Cs5AuO2Te in P4/mmm was studied in DFT-r2SCAN, where its computed minimum vertical band gap equals 1.428 eV.
Within vdW-DF3-opt2, Ir3Se4 in R-3m is found to have a density of states within about 0.2 eV of the Fermi energy of 0.776 states/eV per atom.